DFT results

InScZnO4 (R3m), (11-20) surface, 5.1 Å film; PBE; ionisation energy 5.1 eV
ScInO3 (R3c); SevenNet-l3i5+D3(BJ) (machine-learned potential); incompressibility 167 GPa
edgarbaileyite (Hg<sub>6</sub>O<sub>7</sub>Si<sub>2</sub>), atomically thin sheet, layer number N = 1; PBE+D3(BJ); cleavage energy 1.2 J/m^2
titanium orthosilicate (Cmmm), (010)-oriented surface, 6.2 Å thick layer; PBE; ionisation energy 7.7 eV
Ca3Au (Pnma), (010) surface, 9.7 Å film; PBE; surface energy per unit area 0.7 J/m^2
CdMgTe<sub>2</sub> (P3m1), (11-20)-oriented surface, 11.4 Å thick layer; LDA; computed electronic band gap 2.0 eV
Ga<sub>2</sub>STe, atomically thin sheet; PBE+D3; computed electronic band gap 0.9 eV
AlAsB<sub>2</sub>P<sub>2</sub> (P3m1), (11-20)-oriented surface, 3.5 Å thick layer; PBE; average distance from each atom to its closest neighbor 1.967 angstrom; extent of the slab's atomic coordinates along the surface normal 2.621 angstrom; minimum interatomic distance 1.845 angstrom
BaS<sub>3</sub>Se (P2<sub>1</sub>/m); PBEsol (remark: doubtful); orientationally averaged electronic relative permittivity ε<sub>r</sub>,∞ 7.081; n<sub>avg</sub> (long-wavelength limit, mean over directions) 2.661
cadmium metagermanate (R-3c), (11-20)-oriented surface, 10.6 Å thick layer; LDA (remark: doubtful: the cells may differ in a second way, such as a distortion that only some of them made, so their differences needn't come from the stated change); surface energy per unit area 1.1 J/m^2
O<sub>6</sub>Si<sub>2</sub>Sn (C2); PBE; E<sub>f</sub> -2.3 eV per atom
CuSe (P4/nmm), sheet, 1 layer; rev-vdW-DF2; computed electronic band gap 0.0 eV
GaS<sub>3</sub>Sb<sub>3</sub>SeTe<sub>2</sub> (Cm), atomically thin sheet, layer number N = 1; HSE06@PBE (remark: doubtful); ionisation energy 5.9 eV
Sc3InN4 (Pm-3m); MS2; Debye temperature derived from elastic moduli 754.7 K
Al<sub>5</sub>As<sub>6</sub>Ga (Pmm2), Sb on the As site (site 2 of 4), 1 out of 12; PBE (remark: doubtful: it includes the strain energy of another functional's geometry); substitution energy 0.7 eV
Al<sub>2</sub>As<sub>3</sub>In<sub>2</sub>P (Cm), (010)-oriented surface, 4.1 Å thick layer; PBEsol; computed minimum direct band gap 1.910 eV
FeB-type titanium monosilicide (Pnma); LDA; electronic density of states near the Fermi level (within about 0.2 eV) 0.321 states/eV per atom
CdCuSb (F-43m), neutral Cd-on-Cu antisite, 24-atom cell, from the pure elements; PBE; energy of formation 0.6 eV
ZnSnSb2, (001) film, about 14 Å thick; PBEsol; electronic density of states near the Fermi level (within about 0.2 eV) 0.366 states/eV per atom
CuAlTe2 (R3m); PBEsol; a-axis length 4.255 angstrom; unit cell dimension c 20.63 angstrom
Na3N (P6/mmm), O substituting for N, 12.5% O; PBEsol; electronic density of states near the Fermi level (within about 0.4 eV) 0.098 states/eV per atom
zirconium dioxide (Ccce), N on the O site, doped with 12.5% nitrogen and biaxially strained by -3.6% in the (110) plane; PBE; a-axis length 4.939 angstrom; unit-cell parameter b 5.261 angstrom; unit cell dimension c 5.090 angstrom; doped-site bond distance d<sub>avg</sub>, averaged over the 10 nearest neighbours 2.427 angstrom; relative change in volume per atom 1.243 %
Ba<sub>6</sub>LiN<sub>2</sub>Na (P-6m2); PBEsol; E<sub>f</sub> -0.3 eV per atom
CdHgSeTe (R3m), Bi on the Se site, 1 out of 7; PBE; a-axis length 4.563 angstrom; unit cell dimension c 22.48 angstrom; doped-site bond distance d<sub>avg</sub>, averaged over the 4 nearest neighbours 2.863 angstrom; relative change in volume per atom 1.598 %